| compound | space group | system | functional | remark | principal value of A(¹⁹F) with the smallest magnitude [MHz] | principal fluorine-19 hyperfine coupling of intermediate magnitude [MHz] | largest-magnitude principal value of the ¹⁹F hyperfine tensor [MHz] | core spin-polarization component of the ¹⁹F isotropic HFCC [MHz] |
|---|---|---|---|---|---|---|---|---|
| monoclinic zirconium dioxide | P21/c, no. 14 | fluorine replacing oxygen neighboring fluorine replacing oxygen, charge +1, spin 1/2, on the O site with 3 Zr at a mean 2.09 Å and the O site with 3 Zr at a mean 2.09 Å, about C1 symmetry, nucleus: F with 3 Zr at 2.20 to 2.29 Å and 1 O at 2.49 Å, part of the defect, 2.21 Å from the atom with the most spin | hybrid DFT (HSE06) | in a test radical the isotropic part was over 25% off the all-electron value | -11.3 | -11.9 | 13.6 | -3.17 |